Simulation summary

Ge2I2S3 (P-3) by r2SCAN+rVV10 => NN Ge–S separation 2.22 Å, NN Ge–I separation 2.50 Å